Calculations on Co2FeAl (Fm-3m) (+0.5% uniaxial strain along [001]) with vdW-DF-cx (remark: doubtful) yield a density of states within about 0.2 eV of the Fermi energy of 0.276 states/eV per atom and a spin polarization ratio near the Fermi energy of 60.44 %.
With AM05, we obtain for the Li-Zr-Ni-In compound LiZr2NiIn (Cmmm) a density of states within about 0.2 eV of the Fermi energy of 0.858 states/eV per atom.
Calculations on Si2CGe (P3m1) with DFT-PBE yield a density of states within about 0.2 eV of the Fermi energy of 0.244 states/eV per atom.
Calculations on the Ti-Ta compound TiTa2 (P-3m1) with DFT (LDA) yield a density of states within about 0.2 eV of the Fermi energy of 1.612 states/eV per atom.
Calculations on CKPTi2 (P4mm) (-2.25% biaxial strain in the (110) plane) with DFT (LDA) (remark: doubtful) yield a density of states within about 0.2 eV of the Fermi energy of 0.351 states/eV per atom.
Calculations on BiIn2Sb (P4mm) with r²SCAN+D3(BJ) yield a density of states within about 0.2 eV of the Fermi energy of 0.222 states/eV per atom and an average Fermi velocity of 7.013 10⁵ m/s.
With DFT-PBEsol, we obtain for ordered Ta0.5Nb0.5VN2 (Pmm2) (+1% biaxial strain in the (001) plane) (remark: doubtful) a density of states within about 0.2 eV of the Fermi energy of 0.115 states/eV per atom.
Calculations on Ca2Cl2CuO2 (I4/mmm) (+2% biaxial strain in the (001) plane) with PBEsol+D3 yield a density of states within about 0.2 eV of the Fermi energy of 0.137 states/eV per atom.